Task: estimate the r²SCAN result for Y5BiP4 (R-3m).
Answer: volume 24.4 Å³ per atom

Q: What does r²SCAN give for Cs2RbPbF6 (R-3m)?
A: The mean Bader charge on cesium atoms is 0.92 e, the mean Bader charge on rubidium atoms is 0.90 e, the mean Bader charge on lead atoms is 2.02 e and the mean Bader charge on fluorine atoms is -0.79 e.

Q: What does r²SCAN give for MnAu2Zn6 (C2/m)?
A: The volume is 14.9 Å³ per atom.

Task: estimate the r²SCAN result for La2Pd4GeSi3 (P-4m2).
Answer: optical absorption per unit volume of a small spherical particle in water between 400 and 700 nm 25 μm²/μm³ and optical absorption per unit volume of a small spherical particle in water between 700 and 1350 nm 6.6 μm²/μm³

Q: What does r²SCAN give for Ca8Pd3Pt2 (Cmmm)?
A: The volume is 26.1 Å³ per atom.

Task: estimate the r²SCAN result for SrMgPdCu (R3m).
Answer: R(450 nm) 50 %, R(550 nm) 59 %, R(633 nm) 66 % and R(650 nm) 66 %

Task: estimate the r2SCAN+U+rVV10 result for Rb3PbCr2Br9 (Cm).
Answer: ⟨V_Bader⟩(Rb) 30.7 Å^3, ⟨V_Bader⟩(Pb) 23.9 Å^3, ⟨V_Bader⟩(Cr) 12.4 Å^3 and ⟨V_Bader⟩(Br) 38.4 Å^3

Task: estimate the r²SCAN result for BaSr2Ga4 (Immm).
Answer: bulk modulus B 36 GPa

Task: estimate the r²SCAN result for Ti5Ir6Ga (Immm).
Answer: 4p orbital population per Ga atom (occupied states) 2.6 and centroid of the occupied Ga 4p PDOS (E_F = 0) -4.39 eV

Q: What does r2SCAN+rVV10 give for Ca8Bi5P (I-4)?
A: The Ca 3d partial density of states at the Fermi level per eV per Ca atom is 0.27, the Bi 6s partial density of states at the Fermi level per eV per Bi atom is 0.006, the Bi 6p partial density of states at the Fermi level per eV per Bi atom is 1.14 and the P 3p partial density of states at the Fermi level per eV per P atom is 0.24.

Q: What does r²SCAN give for iridium-193 Mössbauer spectra of VIr2Pd (Amm2)?
A: The average isomer shift relative to Ir metal is 0.72 mm/s.

Q: What does GW (G0W0@r2SCAN) give for BeO (F-43m)?
A: The calculated bandgap is 10.19 eV.
Experimentally, BeO (P63mc) has a band gap of 10.6 eV.

Q: What does r2SCAN+rVV10 shifted to the HSE06 gap give for Rb2KIrCl6 (P-3m1)?
A: The long-wavelength refractive index is 1.68, the electronic contribution to the dielectric constant is 2.83, the refractive index at 589 nm is 1.71, the birefringence in the long-wavelength limit is 0.006, the optical anisotropy Δn (589 nm) is 0.006 and the Abbe coefficient is 34.

Task: estimate the r²SCAN result for Ti4AuSnC2 (P-6m2).
Answer: 3d orbital population per Ti atom (occupied states) 2.8, centroid of the occupied Ti 3d PDOS (E_F = 0) -2.42 eV, 5d orbital population per Au atom (occupied states) 9.6, centroid of the occupied Au 5d PDOS (E_F = 0) -4.68 eV, 5s orbital population per Sn atom (occupied states) 1.4 and centroid of the occupied Sn 5s PDOS (E_F = 0) -7.77 eV

Task: estimate the r²SCAN result for Li5Nb6O18 (P1).
Answer: Pugh's ratio B/G 1.67, longitudinal wave velocity 6.45 km/s, transverse elastic wave velocity v_t 3.72 km/s, mean sound velocity v_m 4.13 km/s, Debye temperature (Θ_D) 553 K and κ_min 1.6 W/(m K)

Q: What does r²SCAN give for V6PtAu (Pm-3)?
A: The shortest V–V bond length is 2.38 Å, the minimum V–Pt interatomic distance is 2.70 Å and the minimum V–Au interatomic distance is 2.71 Å.

Q: What does r²SCAN give for MgZn5Ga6 (P2/m)?
A: The width of the energy range where the principal components of Re ε differ in sign is 0.00 eV and the average interband ε₂ between 800 and 2500 nm is 50.

Task: estimate the r2SCAN+rVV10 result for antimony-121 Mössbauer spectra of SbSiSe3 (R-3).
Answer: Sb Mössbauer isomer shift with respect to InSb -8.29 mm/s, Sb quadrupole interaction eQV_zz -1.65 mm/s, EFG V_zz (Sb) 3.77 ×10²¹ V/m² and (V_xx − V_yy)/V_zz at the Sb site 0.00

Task: estimate the r2SCAN+rVV10 result for RhSe4 (P21/c).
Answer: optical absorption per unit volume of a small spherical particle in water between 400 and 700 nm 10 μm²/μm³ and optical absorption per unit volume of a small spherical particle in water between 700 and 1350 nm 3.9 μm²/μm³

Q: What does r²SCAN give for Pd12In3Al (P4/mmm)?
A: The optical absorption per unit volume of a small spherical particle in water between 400 and 700 nm is 16 μm²/μm³ and the optical absorption per unit volume of a small spherical particle in water between 700 and 1350 nm is 4.7 μm²/μm³.

Q: What does r²SCAN give for ZrNbAg (P4/nmm)?
A: The ⟨V_Bader⟩(Zr) is 16.5 Å^3, the ⟨V_Bader⟩(Nb) is 20.6 Å^3 and the ⟨V_Bader⟩(Ag) is 20.6 Å^3.

Q: What does r²SCAN give for IrPd2Ga2 (Cmmm) (remark: elastically unstable)?
A: The second-order elastic constant C11 is 287 GPa, the second-order elastic constant C12 is 155 GPa, the second-order elastic constant C13 is 114 GPa, the second-order elastic constant C22 is 270 GPa, the second-order elastic constant C23 is 123 GPa and the second-order elastic constant C33 is 282 GPa.

Task: estimate the r²SCAN result for Pt3Zn2Al (Cmmm).
Answer: second-order elastic constant C44 80.8 GPa, second-order elastic constant C55 81.8 GPa and second-order elastic constant C66 128 GPa

Q: What does r²SCAN give for Lu3TaO7 (P-1)?
A: The hole effective mass at 19° from the b axis is 1.2 m_e, the hole eff. mass (5° from c) is 4.4 m_e and the hole effective mass at 15 degrees from the direction perpendicular to the bc plane is 9.3 m_e.